Calculations on the etch step SF4(g) → F (on 3 La) + SF3 (on 2 La and 1 O), with the surface's La-O formed (SF4 breaking its S-F bond) on bare hex-La2O3(0001) (simulation box with 1.20 nm² in-plane area) with r2SCAN+rVV10 yield a zero-point correction to the reaction energy (from the separated reactants to the product) of 0.03 eV.
With r2SCAN+rVV10, we obtain for the reaction O-H* + AlBr3 → O-AlBr2* + HBr (first ligand exchange) on hydroxylated monoclinic HfO2(-111), with 2.3 terminal OH and 2.3 bridging OH per nm² (1.31 nm² cell) (remark: other bonds change too) a zero-point correction to the reaction energy (from the separated reactants to the separated products) of -0.09 eV.
Calculations on the etch step (*NH)2(*O)SiF + HF(g) + NH3(g) → (*NH)2SiF2 + *OH + NH3(g) (HF breaking the Si-O back bond, with NH3 as the proton's relay) on amorphous Si2N2O with surface concentrations [NH2] = 1.7 nm⁻², [OH] = 3.4 nm⁻² and [NH] = 3.4 nm⁻² (Si site with initial bond lengths Si–F 1.59 Å, Si–O 1.64 Å, Si–N 1.69 and 1.71 Å, 1.64 Å bond cleaved, 1.18 nm² cell) with r2SCAN+rVV10 (remark: its edge-sharing tetrahedra may be unusually reactive; one patch of a glass that a learned potential made; one site of one small amorphous model; the surface is metastable, as it has a lower form) yield a zero-point correction to the reaction energy (from the separated reactants to the separated products) of 0.09 eV.
With r2SCAN+rVV10, we obtain for the etch step (*N)3SiF + CH3F(g) → (*N)2SiF2 + *N(CH3) (CH3F breaking the Si-N back bond) on Si3N4 (amorphous, surface F: 4.3 nm⁻², surface NH: 4.3 nm⁻²) (Si site, starting coordination 1 F (1.58 Å) + 3 N (1.73, 1.77, 1.80 Å), rupture of the 1.80 Å bond, lateral cell area 1.16 nm²) (remark: its edge-sharing tetrahedra may be unusually reactive; one patch of a glass that a learned potential made; one site of one small amorphous model; the surface is metastable, as it has a lower form) a zero-point correction to the reaction energy (from the separated reactants to the product) of 0.12 eV.
With r2SCAN+rVV10, we obtain for the reaction Al-O + H2 → Al-H + H-O of one molecule with one Al-O bond in Al3O3N in non-crystalline form (single reaction site picked for a low TS: breaking bond 1.9 Å, first shell of attacked Al 5 O, first shell of leaving O 3 Al, angles to the bond at leaving atom 122° and 145°) (remark: a learned potential made the glass; the molecule falls apart with no barrier) a zero-point correction to the reaction energy (from the free gas and the empty glass) of 0.27 eV.
Calculations on the etch step *GaBr + HBr(g) → *GaBr-Br + H (on 1 P), where Br is shared with Ga (HBr splitting its H-Br bond; once the site has reacted with 1 HBr) on pristine GaP(110) surface (periodic surface cell, 1.25 nm² in area) with r2SCAN+rVV10 (remark: the product is barely a minimum) yield a zero-point correction to the reaction energy (from the separated reactants to the product) of 0.09 eV.
Calculations on the reaction Si-Si + HBr → Si-Br + H-Si of one molecule with one Si-Si bond in amorphous Si:H at 10 at.% H concentration (cell composition H12Si108) (at one typical 2.29 Å bond, attacked Si bonded to 1 H and 3 Si, leaving Si bonded to 4 Si at 103°, 113° and 123° to the bond) with r2SCAN+rVV10 (remark: a learned potential made the glass; other bonds change too; some cells of the glass have a lower form; the attacked bond doesn't fully break) yield a zero-point correction to the reaction energy (from the free gas and the empty glass) of 0.05 eV.
Calculations on the ligand transfer F* + SiCl2(CH3)2 → Cl* + SiFCl(CH3)2, which hands Cl to a top Pb atom (originally bonded to 7 F) on β-PbF2(111) (1.35 nm² cell) with r2SCAN+rVV10 (remark: may include a rearrangement of the surface) yield a zero-point correction to the reaction energy (from the separated reactants to the separated products) of 0.02 eV.
With r2SCAN+rVV10, we obtain for the etch step SOCl2(g) → 2 Cl (each on 1 Ti) + SO (on 2 O and 1 Ti) (SOCl2 breaking its S-Cl bond) on pristine TiO2-terminated (001) facet of SrTiO3 in its tetragonal phase (periodic surface cell, 1.21 nm² in area) a zero-point correction to the reaction energy (from the separated reactants to the product) of 0.09 eV.
With r2SCAN+rVV10, we obtain for the etch step (*Si)2(*SiH)Si• + F2(g) → (*Si)2(*SiH)SiF + F(g) (the dangling bond taking F from F2) on Si(100)-(2×1), with one H on each dimer atom (1.18 nm² cell) (remark: other bonds change too) a zero-point correction to the reaction energy (from the separated reactants to the separated products) of 0.01 eV.
With r2SCAN+rVV10, we obtain for the reaction O-Si(OEt)3* + OH → O-Si(OEt)2(OCHMe)* + H2O (hydrogen abstraction by a radical; following O-H* + Si(OEt)4 → O-Si(OEt)3* + EtOH; the grafted Si is bonded to one O of the surface) on α-cristobalite SiO2(101) surface with 4.9 single silanol groups/nm² (simulation box cross-sectional area: 1.63 nm2) a zero-point correction to the reaction energy (from the separated reactants to the separated products) of -0.05 eV.
With r2SCAN+rVV10, we obtain for the etch step (*Ge)2GeBr2 + Cl(g) → (*Ge)GeBr2Cl + *Ge• (Cl• breaking the Ge-Ge back bond; once the site has reacted with 1 Br2) on Ge(111) capped by a monolayer of Br, one on each topmost Ge (periodic surface cell, 1.25 nm² in area) (remark: an adsorbed atom starts beneath the surface; includes the strain of a crowded layer; its electronic state is in doubt; other bonds change too; without the halogen atom's spin-orbit coupling) a zero-point correction to the reaction energy (from the separated reactants to the product) of 0.02 eV.
With r2SCAN+rVV10, we obtain for the reaction I* + H* → HI(g) (recombinative desorption) at facing atoms of two dimer rows (Ge-I and Sn-H) on otherwise hydrogen-terminated Ge(001) 2x1 surface (slab model with a 2.56 nm² lateral cell) (remark: its electronic state is in doubt) a zero-point correction to the reaction energy (to the separated products) of -0.05 eV.
With r2SCAN+rVV10, we obtain for the ligand transfer F* + Sn(acac)2 → acac* + SnF(acac), which hands acac to the added Zr atom (originally bonded to 6 F) on β-ZrF4(100) with one added ZrF4 unit (1.54 nm² cell) (remark: the product has a lower form) a zero-point correction to the reaction energy (from the separated reactants to the separated products) of -0.01 eV.
Calculations on the etch step *WF5 + *F → WF6(g) (the W is an adatom, and takes F from the terrace) on W(110) with 0.9×10¹⁴ cm⁻² F adsorbed on the terrace (periodic surface cell, 1.13 nm² in area) with r2SCAN+rVV10 (remark: the initial surface has a lower form) yield a zero-point correction to the reaction energy (to the separated products) of 0.02 eV.
With r2SCAN+rVV10, we obtain for the etch step F(g) → F (on the site's own Ge), with the surface's Ge-F parted, and Si-F formed (the first reaction of F• near the Ge-Si back bond of (*Si)GeF3; once the site has reacted with 2 F2) on Si0.5Ge0.5(100) 2×1 with a single F bonded to each dimer atom (four-coordinate germanium site, initial bond distances 1.70, 1.74 and 1.75 Å to fluorine and 2.38 Å to silicon, 1.22 nm² cell) (remark: its electronic state is in doubt; one random arrangement of the alloy) a zero-point correction to the reaction energy (from the separated reactants to the product) of 0.06 eV.
With r2SCAN+rVV10, we obtain for the reaction O-H* + WCl6 → O-WCl5* + HCl (first ligand exchange) on hydroxylated α-Al2O3(0001), with 15.3 bridging OH per nm² (1.37 nm² cell) (remark: other bonds change too) a zero-point correction to the reaction energy (from the separated reactants to the separated products) of -0.15 eV.
Calculations on the reaction Ti-O + H2S → Ti-SH + H-O of one molecule with one Ti-O bond in TiO2 in non-crystalline form (attack on Ti bonded to 6 O, cleaving one typical 1.94 Å bond to O that links 3 Ti, at 113° and 134° to that bond) with r2SCAN+rVV10 (remark: a learned potential made the glass; other bonds change too; the molecule splits at another bond first) yield a zero-point correction to the reaction energy (from the free gas and the empty glass) of 0.18 eV.
With r2SCAN+rVV10, we obtain for the reaction La-O + HCl → La-Cl + H-O of one molecule with one La-O bond in LaAlO3 in non-crystalline form (at a representative 2.7 Å La–O bond, with the attacked La coordinated by 7 O, and the leaving O by 2 Al and 2 La at 77°, 92° and 134° to that bond) (remark: a learned potential made the glass; other bonds change too; the molecule falls apart with no barrier; the attacked bond doesn't fully break; includes a lasting rearrangement of the glass) a zero-point correction to the reaction energy (from the free gas and the empty glass) of 0.15 eV.
With r2SCAN+rVV10, we obtain for the reaction Si-H + H2 → Si-H + H2 of one molecule with one Si-H bond in amorphous SiCN:H dielectric whose H atomic fraction is 21% (represented by Si46N32C26H28) (for a representative 1.49 Å bond between the Si under attack (bound to 1 H, 1 N, 2 C) and the leaving-group H (bound to 1 Si)) (remark: the glass is a bond-switching model; this glass's gap and easiest reactions may be those of defects; an exchange, so it measures only a rearrangement of the glass) a zero-point correction to the reaction energy (from the free gas and the empty glass, with the by-product removed to the gas) of 0.00 eV.
With r2SCAN+rVV10, we obtain for the reaction Zn(C2H5)2(g) → ZnC2H5* + C2H5* (dissociative adsorption; ZnC2H5 goes to the N atom and C2H5 to the Al atom) at two bonded surface atoms (bare Al and bare N) on clean AlN(10-10) slab (simulation box cross-sectional area: 1.23 nm2) a zero-point correction to the reaction energy (from the separated reactants to the product) of 0.01 eV.
With r2SCAN+rVV10, we obtain for the reaction Al(CH3)2* + H* → AlCH3* + CH4(g) (elimination from an adsorbed fragment; the group's CH3 leaves with the other site's H) at two bonded surface atoms (In-H and N-Al(CH3)2) on InN (10-10) surface, otherwise clean (slab model with a 1.61 nm² lateral cell) (remark: the initial surface has a lower form; the surface rearranged as it relaxed) a zero-point correction to the reaction energy (to the separated products) of 0.07 eV.
Calculations on the etch step (*P)2(*PH)InBr → the surface without it + InBr(g) (InBr leaving; once the site has reacted with 1 HBr) on pristine InP(110) surface (periodic surface cell, 1.47 nm² in area) with r2SCAN+rVV10 yield a zero-point correction to the reaction energy (to the separated products) of -0.05 eV.
With r2SCAN+rVV10, we obtain for the reaction Mg-O + HF → Mg-F + H-O of one molecule with one Mg-O bond in MgAl2O4 in non-crystalline form (one Mg–O bond (2.01 Å, chosen for a low saddle-point energy), Mg under attack 5-fold coordinated by O, leaving O shared by 2 Al and 1 Mg at 98° and 151° to the bond) (remark: a learned potential made the glass; other bonds change too; the attacked bond doesn't fully break) a zero-point correction to the reaction energy (from the free gas and the empty glass) of 0.10 eV.
Calculations on the reaction SiH2Cl2 → SiH2Cl* + Cl* (dissociative adsorption) on bare Pt(111) surface (slab model with a 1.07 nm² lateral cell) with r2SCAN+rVV10 (remark: its electronic state is in doubt) yield a zero-point correction to the reaction energy (from the separated reactants to the product) of -0.01 eV.
With r2SCAN+rVV10, we obtain for the ligand transfer F* + HI → I* + HF, which hands I to a top Li atom (originally bonded to 5 F) on LiF(100) (periodic surface cell, 1.18 nm² in area) (remark: the ligand ends on another atom) a zero-point correction to the reaction energy (from the separated reactants to the separated products) of 0.07 eV.
With r2SCAN+rVV10, we obtain for the reaction Hf-N + H2 → Hf-H + H-N of one molecule with one Hf-N bond in Hf2Si2O5N2 in non-crystalline form (at a typical Hf–N linkage of 2.41 Å, target Hf bonded to 5 O and 3 N, leaving N to 2 Si and 2 Hf, with Hf–N–X angles of 90°, 97° and 129°) (remark: a learned potential made the glass; other bonds change too; the attacked bond doesn't fully break; the search may have missed a lower form; the product is barely a minimum) a zero-point correction to the reaction energy (from the free gas and the empty glass) of 0.23 eV.
Calculations on the reaction Si-O + CH3OH → Si-OCH3 + H-O of one molecule with one Si-O bond in amorphous SiOCN with 11% H (modelled as Si40O40N18C10H14) (at one 1.6 Å bond picked as typical, with the attacked Si bonded to 3 O and 1 C, and the leaving O to 2 Si at an angle of 120° to the bond) with r2SCAN+rVV10 (remark: the glass is a bond-switching model; other bonds change too; the attacked bond doesn't fully break) yield a zero-point correction to the reaction energy (from the free gas and the empty glass) of 0.10 eV.
Calculations on the reaction Si2H6(g) → SiH3* + SiH3* (dissociative adsorption; SiH3 goes to the In atom and SiH3 to the As atom) at a threefold atom at the trench's edge and the dimer atom that it bears (bare In and bare As) on clean InAs(001) with the β2(2×4) reconstruction (slab model with a 2.96 nm² lateral cell) with r2SCAN+rVV10 (remark: the path's product lies well above the lowest) yield a zero-point correction to the reaction energy (from the separated reactants to the product) of -0.02 eV.
With r2SCAN+rVV10, we obtain for the ligand transfer F* + AlH(CH3)2 → H* + AlF(CH3)2, which hands H to a top La atom (originally bonded to 9 F) on LaF3(0001) (periodic surface cell, 1.33 nm² in area) (remark: other bonds change too) a zero-point correction to the reaction energy (from the separated reactants to the separated products) of 0.01 eV.